DFT results

InGaZnO4 quenched into the amorphous state at 270 K ps⁻¹, In atom (with a share of the trapped electrons; neighbours O at 2.08, 2.13, 2.21 and 2.30 Å; nearest metal Zn at 2.96 Å; 1.92 Å from the defect) at an O vacancy (charge 0; the missing O was bonded to 2 In and 2 Zn; nearest metals Zn at 1.7 Å, In at 1.9 Å, In at 2.1 Å, Zn at 2.6 Å and Zn at 3.2 Å); DFT (r2SCAN) (remark: not checked against measurements; a learned potential made the glass; with the core hole its sign may differ); initial-state In 1s core-level binding energy shift relative to the In average in the defect-free film: 0.33 eV; defect-induced initial-state shift in the In 1s binding energy of the same atom: 0.31 eV
amorphous 10:1:1 indium-gallium-zinc oxide, In atom (bonded to 6 O; 3.98 Å from the defect) at interstitial H (charge -1; as a hydroxyl; nearest metals Zn at 2.5 Å, In at 2.6 Å, In at 2.7 Å, In at 3.4 Å and In at 3.6 Å); DFT (r2SCAN) (remark: not checked against measurements; a learned potential made the glass; it may ionize in a larger cell; metals trap two of the electrons, and in HSE06 such forms are almost never as stable as charge +1; includes a lasting rearrangement of the glass; without the cell's charged background, about 0.2 eV higher per unit of positive charge; with the core hole its sign may differ); initial-state In 1s core-level binding energy shift relative to the In average in the defect-free film: 0.21 eV; defect-induced initial-state shift in the In 1s binding energy of the same atom: 0.00 eV